Computed values

Formula  Symmetry  Case  Method  Remark  Result  experiment
BiScTe3  P2/m  temperature: 300  r²SCAN+rVV10  -  LTC in the direction of easiest heat flow at 300 K from the phonon Boltzmann equation at the r2SCAN level 3.08 W m-1 K-1; isotropic average of the lattice thermal conductivity tensor at 300 K without isotopic disorder (phonon Boltzmann equation, r2SCAN meta-GGA) 2.30 W m-1 K-1; 4-phonon to total scattering rate ratio for heat-carrying modes (phonon BTE, r2SCAN, 300 K) 6.6 %; phonon mean free path at which the normalized cumulative κL reaches 0.5 (BTE with r2SCAN, T = 300 K) 55.9 nm; r2SCAN-BTE κl ∥ a at 300 K 2.96 W m-1 K-1; r2SCAN lattice thermal conductivity κL in the b direction at 300 K from the phonon Boltzmann equation 3.08 W m-1 K-1  -
MgBeGe2P4  No. 82  -  B3LYP  -  total magnetic moment per atom 0.00 μB/atom  -
K4BeAs2  No. 166  -  DFT-HSE06  -  calculated Eg^dir 1.54 eV; calculated Eg (with SOC) 1.46 eV; crystallographic density Dx 2.16 g/cm^3; decomposition energy (negative if stable) -54 meV per atom  -
SrGa12O19  No. 186  -  Boltzmann equation in r²SCAN  -  relative coherence contribution to the lattice thermal conductivity at 300 K (BTE, r2SCAN) 36.83 %; mean relative phonon linewidth at 300 K (BTE, r2SCAN) 4.73 %  -
ScMgSbTe  No. 186  -  r²SCAN+rVV10  -  total magnetic moment per atom 0.00 μB/atom  -
TlAs3O8  No. 147  -  DFT-HSE06  -  clamped-ion dielectric permittivity ε(∞) 3.11; lowest Γ-point optical vibrational wavenumber 7 cm-1; wavenumber of the highest vibrational mode at the Brillouin zone center with TO–LO splitting 987 cm-1  -
ScTi2Al5  No. 139  (114) facet  DFT-r2SCAN  -  work function Φ 4.18 eV  -
Ga3AlP4  No. 121  -  a fit to the RPA's screening (on r²SCAN's bands)  -  screening parameter μ 1.23 Å⁻¹  -
LiLaNdSbO6  No. 2  (011) facet  DFT-r2SCAN  perhaps lowered by a distortion  γ_surf 1.23 J/m2  -
YInTe3  Ama2  -  DFT-r2SCAN  -  total magnetic moment per atom 0.00 μB/atom  -
PbZrO3  Amm2  -  DFT-r2SCAN  -  crystallographic density Dx 7.84 g/cm^3; decomposition energy (negative if stable) 38 meV per atom; cohesive energy (E_coh) 6.09 eV atom⁻¹  PbZrO3 (Pbam): density 8.3 g/cm³
AgCu2PS4  No. 31  -  the Bethe-Salpeter equation for an X-ray absorption spectrum (on r²SCAN's bands)  -  BSE-calculated cross-section σ at the first peak of the phosphorus K-edge NEXAFS spectrum 0.99 Mb  -